A neutral vacancy on the Se sublattice (site 1 of 2) in monoclinic ordered PbSe₀.₈Te₀.₂ (#12) (30-atom supercell) was studied in LDA, where its calculated electronic gap between occupied and empty levels equals 0.114 eV.